Simulation summary

Zr6MnTe2 in P31m
functional: DFT-PBE
density of states within about 0.4 eV of the Fermi level: 0.849 states/eV per atom
spin polarisation near the Fermi level: -7.50 %
largest spin moment on one atom: 1.474 μB